Simulation summary

When neutral C_N (next to 2 Nb and 4 Ti) in tetragonal CN3Nb2Ti2 (No. 123) (cell size N_atoms = 32) is calculated with PBEsol, the N(E) within ~0.4 eV of EF is 0.402 states/eV per atom.
We ran mBEEF on neutral V_Ga in trigonal BaGa2MgZn2 (No. 164) (24 atoms per supercell, pure elements as reference) (remark: doubtful: it includes the strain energy of another functional's geometry) and found that its formation energy E_f is 1.07 eV.
When a (11-20) slab of hexagonal Ba2Cl2PTl (No. 187) (8.9 Å thick) is calculated with r²SCAN, the γ_surf is 0.40 J/m².
When a sheet of monoclinic HfNb2Se6 (No. 12) (thickness 1 layer) is calculated with r²SCAN+SOC, the N(E) within ~0.2 eV of EF is 0.567 states/eV per atom.
We ran PBEsol on In_Sn (site 4 of 5) in monoclinic AuCu6Sn5 (No. 6) (substitution level 1/10) and found that its substitution energy is 0.15 eV.
We ran r²SCAN on neutral V_B (site 1 of 2) in hexagonal B3SnTa4 (No. 194) (cell size N_atoms = 48) and found that its N(E) within ~0.4 eV of EF is 0.297 states/eV per atom.
We ran r²SCAN on a neutral Mo vacancy (site 2 of 3) in Mo5Ag (C2/m) (36-atom cell, Ag-rich) and found that its formation energy E_f is 3.07 eV.
We ran PBEsol on trigonal CaF6InV (No. 149) and found that its unit-cell parameter a is 5.662 Å and its c is 5.655 Å.
We ran HSE06 on orthorhombic Zn3Zr2 (No. 63) (remark: doubtful: it includes the strain energy of another functional's geometry) and found that its E_form is -0.26 eV/atom.
When orthorhombic AlAsIn4P4 (No. 44) is calculated with DD-r²SCANH, the computed max. energy gap near EF is 1.692 eV and the computed energy separation between the highest filled and lowest empty states is 1.692 eV.
When As_N (site 1 of 4) in tetragonal CHf4N4Zr (No. 107) (substitution level 1/20) is calculated with PBEsol, the N(E) within ~0.4 eV of EF is 0.267 states/eV per atom.
When Fe substituting for Ga in chalcopyrite CuGaS2 (I-42d) (1 in 8) is calculated with PBEsol (remark: doubtful: the moment doesn't fit the electron count, so bands are partly filled on this k-mesh), the computed energy separation between the highest filled and lowest empty states is 0.000 eV.
We ran DSH on W substituting for Ta in Na2LiTaS4 (P-42m) (1 in 4) and found that its computed energy separation between the highest filled and lowest empty states is 3.393 eV, its total magnetization of the cell is 1 μB and its highest spin magnetic moment among all atomic sites is 0.747 μB.
We ran PBEsol on cubic YZn2Zr (No. 225) and found that its bulk modulus B0 is 87 GPa.
When a (110) slab of tetragonal Au8Ge (No. 139) (12.3 Å thick) is calculated with HSE03 (remark: doubtful: it includes the strain energy of another functional's geometry), the γ_surf is 0.92 J/m².
When neutral V_As in orthorhombic AlAsGa3P3 (No. 25) (cell size N_atoms = 32) is calculated with r²SCAN, the mean outward relaxation of the nearest neighbours around the defect is -0.177 Å and the largest host-atom relaxation distance is 0.468 Å.
We ran r²SCAN+D3(BJ)-ATM on Zn substituting for In (site 2 of 6) in In6Se5S (P3m1) (1 in 18) and found that its computed max. energy gap near EF is 0.587 eV and its computed energy separation between the highest filled and lowest empty states is 0.000 eV.
When orthorhombic CoInNiSb (No. 51) is calculated with r²SCAN, the N(E) within ~0.4 eV of EF is 0.548 states/eV per atom, the spin polarisation in the vicinity of the Fermi level is -18.46 %, the G_VRH is 50.42 GPa, the Hill-averaged Young's modulus is 131.8 GPa, the highest spin magnetic moment among all atomic sites is 1.312 μB and the Poisson's ratio νH in the Hill approximation is 0.307.
We ran HLE17 on TaNbO5 (Cm) and found that its harmonic mean of the directional hole effective masses is 1.412 m0.
When Al_As in monoclinic As2BiLa4 (No. 11) (substitution level 1/8) is calculated with HSE06, the substitution energy is 3.50 eV.
When Mg_Al in orthorhombic AlIn2Sb3 (No. 36) (substitution level 1/4) is calculated with r²SCAN, the N(E) within ~0.4 eV of EF is 0.286 states/eV per atom.
We ran HSE06 on Hf_W (next to 8 W) in tetragonal Mo2NbW3 (No. 123) (substitution level 1/12) (remark: doubtful: it includes the strain energy of another functional's geometry) and found that its substitution energy is 0.20 eV.
When Sn_Sb in tetragonal NPtSbSr2 (No. 123) (substitution level 1/6) is calculated with r²SCAN+SOC, the N(E) within ~0.4 eV of EF is 0.294 states/eV per atom.
When a (010) slab of monoclinic Ca3Ge4Ir2 (No. 12) (6.4 Å thick) is calculated with vdW-DF3-opt2, the N(E) within ~0.2 eV of EF is 0.419 states/eV per atom.
When a (001) slab of orthorhombic CaPd2Sb (No. 62) (9.1 Å thick) is calculated with HSE06, the workfunction is 4.03 eV.
We ran PBEsol on monoclinic AgLa2Si2 (No. 12) and found that its minimum atomic pair distance r_min is 2.367 Å.
When a neutral C vacancy (site 1 of 6) in Ta3Nb2TiC6 (P1) (24-atom cell) is calculated with r²SCAN, the N(E) within ~0.4 eV of EF is 0.318 states/eV per atom.
We ran HSE06 on monoclinic AlIn2N2P (No. 5) and found that its N(E) within ~0.4 eV of EF is 0.052 states/eV per atom.
We ran MACE-MPA-0 (machine-learned potential) on Sr4Cu3NiGe2Si2 (Fmm2) and found that its Debye temperature ΘD from the average sound velocity is 266.1 K.
We ran PBEsol+SOC on a (100) slab of tetragonal Cu2Ge2Pr (No. 139) (4.1 Å thick) and found that its net magnetization is 0.44 μB per atom.
When a (110) slab of tetragonal La2MgN2 (No. 139) (10.6 Å thick) is calculated with MS0, the N(E) within ~0.2 eV of EF is 0.368 states/eV per atom.
We ran PBEsol on Fe_V in ilmenite-type CuO3V (No. 148) (substitution level 1/8) and found that its total magnetization of the cell is 3 μB and its highest spin magnetic moment among all atomic sites is 1.746 μB.